{"compound": "Mg2AsH", "space_group": "P4/mmm", "system": "neutral H interstitial, 32-atom cell, from the pure elements", "method": "PET-OMat-S (machine-learned potential)", "ΔEf [eV]": 1.3}
{"compound": "intermetallic Li₂NiIn", "space_group": "No. 216", "system": "neutral nickel-on-lithium antisite defect (Ni(Li)) (next to 4 In and 4 Li), 32-atom cell, from the pure elements", "method": "GGA-PBE", "remark": "doubtful: it includes the strain energy of another functional's geometry", "ΔEf [eV]": 0.3}
{"compound": "ZB gallium(III) arsenide", "system": "(110) facet, 16.0 Å film", "method": "GGA-PBEsol", "calculated smallest valence-to-conduction band gap at the same k-point [eV]": 0.862, "measured": "bulk GaAs (F-43m): band gap = 1.43 eV (bulk)"}
{"compound": "gallium aluminum phosphide Ga₂AlP₃", "space_group": "No. 156", "method": "GGA-PBE", "cell length a [Å]": 3.893, "lattice constant c [Å]": 9.533, "crystal density [g cm⁻³]": 3.442, "average nearest-neighbor distance [Å]": 2.382, "min. internuclear distance [Å]": 2.381}
{"compound": "nickel(II) tungstate", "space_group": "No. 13", "system": "(001) facet, 5.0 Å film", "method": "GGA-PBE", "electron affinity (EA) [eV]": 6.3}
{"compound": "TiGeO4", "space_group": "Cmmm", "system": "(010) surface, 12.9 Å film", "method": "DFT-LDA", "remark": "doubtful: it includes the strain energy of another functional's geometry", "surface energy per unit area [J m⁻²]": 1.2}
{"compound": "zirconium mononitride", "space_group": "No. 194", "system": "carbon dopant on a nitrogen site (C(N)), under +0.8% of biaxial strain in the (0001) plane, 1 in 18", "method": "optB88-vdW", "D(E) averaged from about 0.4 eV below to about 0.4 eV above EF [states/eV per atom]": 0.266}
{"compound": "sodium scandium zinc nitride NaScZn₄N₄", "space_group": "No. 10", "system": "neutral zinc vacancy (V(Zn)) (4-fold site), 30-atom cell", "method": "GGA-PBEsol", "remark": "doubtful: the moment doesn't fit the electron count, so bands are partly filled on this k-mesh", "net spin magnetization integrated over the cell [μB]": 0.682, "largest on-site spin moment [μB]": 0.229}